Calculated properties

We ran RPBE//rev-vdW-DF2 on the reaction Ru(PhEt)(chd)* → Ru(chd)* + PhEt* on Ru(0001) precovered with 1.3 PhEt per nm² (1.59 nm² cell, PhEt: ethylbenzene, chd: 1,3-cyclohexadiene) (remark: the saddle is mainly another motion than the bond's breaking; the reactant is unbound in this method, so this means little) and found that its forward barrier E<sub>a</sub>,fwd, referenced to the adsorbed reactant is 1.58 eV. When the surface reaction cyclo[CH<sub>2</sub>CH<sub>2</sub>CH<sub>2</sub>CH<sub>2</sub>CH<sub>2</sub>CH<sub>2</sub>CH<sub>2</sub>CH<sub>2</sub>](ads) → cyclo[CH<sub>2</sub>CH<sub>2</sub>CH<sub>2</sub>CH<sub>2</sub>CH<sub>2</sub>CH<sub>2</sub>CH<sub>2</sub>CH](ads) + H(ads) on Ir(211) is calculated with RPBE//rev-vdW-DF2 (remark: the reactant is unbound in this method, so this means little), the forward barrier E<sub>a</sub>,fwd, referenced to the adsorbed reactant is 0.39 eV. We ran RPBE//rev-vdW-DF2 on the loss of one Br atom from adsorbed SiBr(CH<sub>3</sub>)<sub>3</sub> to the Mo(110) surface, leaving Si(CH<sub>3</sub>)<sub>3</sub>* and Br* (remark: the reactant is unbound in this method, so this means little) and found that its forward barrier E<sub>a</sub>,fwd, referenced to the adsorbed reactant is 0.42 eV. When the reaction C2H4* → 2 CH2* on Mo/N-terminated β-Mo2N(001) is calculated with rev-vdW-DF2 (remark: this method missed its lab check), the forward barrier E<sub>a</sub>,fwd, referenced to the adsorbed reactant is 1.55 eV and the TS energy vs. gas-phase reactant is 0.03 eV. We ran optB88-vdW//rev-vdW-DF2 on the reaction Ti(cyclo[CCHCHCHCHCH])* → Ti* + cyclo[CCHCHCHCHCH]* on Si-terminated C54-TiSi2(111) (remark: the same calculation in rev-vdW-DF2 missed its lab check; only an estimate, as no saddle converged) and found that its forward barrier E<sub>a</sub>,fwd, referenced to the adsorbed reactant is 0.96 eV. We ran RPBE//rev-vdW-DF2 on the reaction Zn(Me-amd)* → Zn* + Me-amd* on Rh(111) (Me-amd: N,N'-dimethylacetamidinate) and found that its forward barrier E<sub>a</sub>,fwd, referenced to the adsorbed reactant is 0.00 eV. We ran RPBE//rev-vdW-DF2 on the conversion of BO* to B* + O* on a δ-Ni<sub>2</sub>Si(100) slab terminated by its Ni layer (bulk axes b < a < c) and found that its forward barrier E<sub>a</sub>,fwd, referenced to the adsorbed reactant is 2.16 eV.